Calculated properties

## OH-terminated α-cristobalite SiO$_{2}$(101) bearing 4.9 single Si–OH groups per square nanometer, C atom (in C8H12HfNO2; bonded to H, 2 C and Hf; one of 5 alike) of the adsorbed product of the step O-Hf(C5H5)(NMe2)2* + HCOOH → O-Hf(C5H5)(NMe2)(O2CH)* + HNMe2 (earlier: HfCp(NMe2)3 binds at O-H and loses NMe2 as HNMe2), coverage = 0.61/nm2
HSE06 ΔSCF on r²SCAN+rVV10 geometries results
remark: its lab check passed, but had no case like this; the product may have lower forms
binding energy E$_{b}$ of the carbon 1s level with respect to the vacuum level of the surface without adsorbates (calibrated to one measured line): 290.42 eV